Computed values

When CoFe (Pm-3m) is measured, the ordered moment is 2.9 μB (for Fe, ordered alloy, neutron diffraction and magnetometer).
Task: estimate the r2SCAN+rVV10 result for CsCl-type CoFe.
Answer: electronic density of states near the Fermi level (within about 0.4 eV) 0.427 states/eV per atom, spin polarisation in the vicinity of the Fermi level -39.96 % and largest local magnetic moment (spin contribution) 3.098 Bohr magnetons

Q: What does PBEsol give for Mn<sub>Bi</sub> in Au<sub>6</sub>GeBi<sub>2</sub> (P-3) (on 1 of 6 sublattice sites)?
A: The electronic density of states near the Fermi level (within about 0.4 eV) is 0.359 states/eV per atom, the spin polarisation in the vicinity of the Fermi level is -3.68 %, the total spin magnetic moment of the cell is 4.365 Bohr magnetons and the largest local magnetic moment (spin contribution) is 4.186 Bohr magnetons.

Task: estimate the r2SCAN result for Mg<sub>Mo</sub> (6-fold site) in Mo<sub>3</sub>B<sub>2</sub> (P4/mbm) (dopant: Mg, 16.7%).
Answer: electronic density of states near the Fermi level (within about 0.4 eV) 0.323 states/eV per atom

Task: estimate the HSE06 result for Co substituting for Ni in NiRh2S4 (I41/amd) (1 in 4).
Answer: electronic density of states near the Fermi level (within about 0.4 eV) 0.391 states/eV per atom

Q: What does r2SCAN give for neutral Sc<sub>Ni</sub> in ScCo<sub>2</sub>NiC (P4/mmm) (30-atom supercell)?
A: The electronic density of states near the Fermi level (within about 0.4 eV) is 0.526 states/eV per atom.

Task: estimate the HSE06 result for TaNb<sub>4</sub>Cu<sub>4</sub>Si<sub>4</sub> (I4/m).
Answer: electronic density of states near the Fermi level (within about 0.4 eV) 0.238 states/eV per atom

Q: What does PBEsol give for Ti<sub>La</sub> in SrLaNiO<sub>4</sub> (Cmcm) (on 1 of 4 sublattice sites)?
A: The electronic density of states near the Fermi level (within about 0.4 eV) is 0.234 states/eV per atom, the spin polarisation in the vicinity of the Fermi level is -10.65 %, the total spin magnetic moment of the cell is 1.754 Bohr magnetons and the largest local magnetic moment (spin contribution) is 0.862 Bohr magnetons.

Task: estimate the AM05 result for Sc<sub>2</sub>Al<sub>4</sub>As<sub>5</sub>Se (C2).
Answer: electronic density of states near the Fermi level (within about 0.4 eV) 0.212 states/eV per atom

Task: estimate the r2SCAN result for TiWCN (P3).
Answer: electronic density of states near the Fermi level (within about 0.4 eV) 0.331 states/eV per atom

Q: What does PBEsol give for La<sub>2</sub>Cu<sub>2</sub>AlGa<sub>5</sub> (Amm2)?
A: The electronic density of states near the Fermi level (within about 0.4 eV) is 0.332 states/eV per atom, the isotropic shear modulus μ (Hill approximation) is 51.30 GPa, the E<sub>VRH</sub> is 128.8 GPa, the ω<sub>max</sub>(Γ) of the simulation cell is 322.8 cm-1, the mixing enthalpy with respect to I4mm LaCuGa<sub>3</sub> and I4mm LaCuAl<sub>3</sub> is 13.02 meV atom⁻¹ and the ν (Hill average) is 0.255.

Q: What does r2SCAN give for neutral Pd<sub>Zn</sub> in ScPdAuZn (F-43m) (32-atom supercell)?
A: The electronic density of states near the Fermi level (within about 0.4 eV) is 0.462 states/eV per atom.

Task: estimate the HSE06 result for Zn substituting for Pd (15-fold site) in V3Pd4 (Cmmm) (1 in 16).
Answer: electronic density of states near the Fermi level (within about 0.4 eV) 0.662 states/eV per atom

Q: What does PBEsol give for Al<sub>Ni</sub> in ZrNiSi<sub>2</sub> (Cmcm) (on 1 of 8 sublattice sites) (remark: doubtful: it relaxed to a cell whose proportions differ from the given one's by over 8%)?
A: The electronic density of states near the Fermi level (within about 0.4 eV) is 0.323 states/eV per atom.

Task: estimate the optB88-vdW result for neutral V<sub>O</sub> (next to 2 Ta) in K<sub>3</sub>ScTa<sub>2</sub>O<sub>9</sub> (P-3m1) (30-atom supercell).
Answer: electronic density of states near the Fermi level (within about 0.4 eV) 0.359 states/eV per atom

Q: What does r2SCAN give for neutral Pd<sub>Sb</sub> (5-fold site) in La<sub>2</sub>Pd<sub>4</sub>BiSb<sub>3</sub> (P-4m2) (30-atom supercell)?
A: The electronic density of states near the Fermi level (within about 0.4 eV) is 0.459 states/eV per atom.

Q: What does PBEsol give for Sr<sub>3</sub>In<sub>2</sub>Sn<sub>2</sub> (Immm) (remark: doubtful: it relaxed to a cell whose proportions differ from the given one's by over 8%)?
A: The electronic density of states near the Fermi level (within about 0.4 eV) is 0.372 states/eV per atom.

Task: estimate the LDA result for neutral Si<sub>Mo</sub> in MoSiC<sub>2</sub> (P-4m2) (32-atom supercell).
Answer: electronic density of states near the Fermi level (within about 0.4 eV) 0.617 states/eV per atom

Q: What does PBEsol give for NdIrInAl<sub>2</sub>Ga<sub>2</sub> (P-4m2)?
A: The electronic density of states near the Fermi level (within about 0.4 eV) is 0.995 states/eV per atom, the spin polarisation in the vicinity of the Fermi level is 69.16 %, the largest local magnetic moment (spin contribution) is 2.999 Bohr magnetons and the mixing enthalpy with respect to P4/mmm NdIrInGa<sub>4</sub> and P4/mmm NdIrInAl<sub>4</sub> is 0.033 meV atom⁻¹.

Task: estimate the r2SCAN+rVV10 result for ScTi<sub>2</sub>Fe<sub>3</sub> (P4/mmm).
Answer: electronic density of states near the Fermi level (within about 0.4 eV) 0.687 states/eV per atom

Q: What does HSE12s give for As<sub>Sn</sub> (site 2 of 4) in La<sub>3</sub>Ru<sub>2</sub>Sn<sub>7</sub> (P2/m) (on 1 of 14 sublattice sites)?
A: The electronic density of states near the Fermi level (within about 0.4 eV) is 0.504 states/eV per atom.

Task: estimate the HSE12s result for Ga<sub>Zn</sub> (site 1 of 2) in Au<sub>10</sub>Zn<sub>2</sub>Bi (P-1) (on 1 of 4 sublattice sites).
Answer: electronic density of states near the Fermi level (within about 0.4 eV) 0.267 states/eV per atom

Task: estimate the SOGGA result for CaMgScIn (F-43m).
Answer: electronic density of states near the Fermi level (within about 0.4 eV) 0.702 states/eV per atom

Task: estimate the r2SCAN result for DyY<sub>2</sub>PdIn<sub>5</sub> (Amm2) (remark: doubtful: the cells may be in different spin or electronic states, so their differences needn't come from the stated change).
Answer: electronic density of states near the Fermi level (within about 0.4 eV) 0.667 states/eV per atom, spin polarisation in the vicinity of the Fermi level -54.91 %, largest local magnetic moment (spin contribution) 4.635 Bohr magnetons and mixing enthalpy with respect to P-62m Y<sub>3</sub>PdIn<sub>5</sub> and P-62m Dy<sub>3</sub>PdIn<sub>5</sub> 12.22 meV atom⁻¹

Q: What does N12 give for Y<sub>5</sub>Ge<sub>3</sub> (P6<sub>3</sub>/mcm)?
A: The electronic density of states near the Fermi level (within about 0.4 eV) is 0.665 states/eV per atom.